Simulation summary

Calculations on the gas-phase dissociative ionization e⁻ + GaMe(OMe)2 → GaMe(OMe)⁺ + OCH3 + 2 e⁻ with CCSD(T)//ωB97X-D3(BJ) (remark: not checked against measurements) yield a thermochemical threshold at 0 K of 10.60 eV.
With CCSD(T)//ωB97X-D3(BJ), we obtain for the gas-phase dissociative electron attachment e⁻ + P(iPr)Cl2 → P(iPr)Cl + Cl⁻ (remark: not checked against measurements) a thermochemical threshold at 0 K of -0.09 eV.
With B2GP-PLYP-D3(BJ)//ωB97X-D3(BJ), we obtain for the gas-phase dissociative ionization e⁻ + BCl(OiPr) → B(OiPr) + Cl⁺ + 2 e⁻ (remark: not checked against measurements) a thermochemical threshold at 0 K of 16.06 eV.
With CCSD(T)//ωB97X-D3(BJ), we obtain for the gas-phase dissociative electron attachment e⁻ + CHFBr2 → CHBr2⁻ + F (remark: not checked against measurements) a thermochemical threshold at 0 K of 2.83 eV.
Calculations on the gas-phase dissociative electron attachment e⁻ + NtBu → tBu⁻ + N (parent molecule: tert-butylnitrene) with B2GP-PLYP-D3(BJ)//ωB97X-D3(BJ) (remark: not checked against measurements) yield a thermochemical threshold at 0 K of 3.11 eV.
Calculations on the gas-phase dissociative electron attachment e⁻ + CuCl(NH3) → Cu(NH3)⁻ + Cl with CCSD(T)//ωB97X-D3(BJ) (remark: not checked against measurements) yield a thermochemical threshold at 0 K of 4.62 eV.
Calculations on SiFClBr⁻ formation by electron attachment to gas-phase SiF<sub>2</sub>ClBr with loss of a neutral fluorine atom with ωB97M-V//ωB97X-D3(BJ) (remark: not checked against measurements) yield a thermochemical threshold at 0 K of 3.70 eV.
Calculations on the gas-phase dissociative ionization e⁻ + GeHMe3 → GeMe3⁺ + H + 2 e⁻ with B2GP-PLYP-D3(BJ)//ωB97X-D3(BJ) (remark: not checked against measurements) yield a thermochemical threshold at 0 K of 9.82 eV.
With CCSD(T)//ωB97X-D3(BJ), we obtain for the gas-phase dissociative ionization e⁻ + SiMe(SiH3) → Si(SiH3) + CH3⁺ + 2 e⁻ (remark: not checked against measurements) a thermochemical threshold at 0 K of 12.83 eV.
Calculations on the gas-phase ion-pair formation e⁻ + IrHF3 → IrHF2⁺ + F⁻ + e⁻ with PBE0-D3(BJ)//ωB97X-D3(BJ) (remark: not checked against measurements) yield a thermochemical threshold at 0 K of 9.87 eV.
Calculations on the gas-phase dissociative ionization e⁻ + InFCl → InCl + F⁺ + 2 e⁻ with PBE0-D3(BJ)//ωB97X-D3(BJ) (remark: not checked against measurements) yield a thermochemical threshold at 0 K of 20.09 eV.
Calculations on the electron-impact fragmentation of SiHClBrI gas into the cation SiClBrI⁺ and the atomic anion H⁻ with PBE0-D3(BJ)//ωB97X-D3(BJ) (remark: not checked against measurements) yield a thermochemical threshold at 0 K of 10.52 eV.
Calculations on the gas-phase dissociative ionization e⁻ + ZrCpMe2 → ZrCpMe⁺ + CH3 + 2 e⁻ with B2GP-PLYP-D3(BJ)//ωB97X-D3(BJ) (remark: not checked against measurements) yield a thermochemical threshold at 0 K of 8.72 eV.
Calculations on the gas-phase dissociative electron attachment e⁻ + RuCpCl(CO)2 → RuCp(CO)2 + Cl⁻ with B2GP-PLYP-D3(BJ)//ωB97X-D3(BJ) (remark: not checked against measurements) yield a thermochemical threshold at 0 K of -0.17 eV.
Calculations on Ir(PF<sub>3</sub>)<sub>4</sub>⁻ formation by electron attachment to gas-phase IrH(PF<sub>3</sub>)<sub>4</sub> with loss of a neutral hydrogen atom with B2GP-PLYP-D3(BJ)//ωB97X-D3(BJ) (remark: not checked against measurements) yield a thermochemical threshold at 0 K of -0.57 eV.
Calculations on the gas-phase dissociative ionization e⁻ + RhCp(C4H6) → RhCp + 1,3-C4H6⁺ + 2 e⁻ (ligand: butadiene) with ωB97M-V//ωB97X-D3(BJ) (remark: not checked against measurements) yield a thermochemical threshold at 0 K of 11.81 eV.